Calculated properties

orthorhombic O4 Sn1 Zr1 [Cmmm, orthorhombic] by DFT (r2SCAN) -> atomic volume 12.6 Å³ per atom
hexagonal H1 S1 Sc1 [P-6m2, hexagonal] by hybrid DFT (HSE06) -> calculated energy band gap 1.71 eV